DFT results

Compound & Symmetry & System & Functional & Electron affinity χ [eV] \\
\hline
Gd₁₁O₂₄Y₅ & C2 & (211̄) slab, terminated by 3 O over 3 O, 3 O, 3 O and Gd₅Y, from the bulk band edges & DFT-r2SCAN & 1.76 \\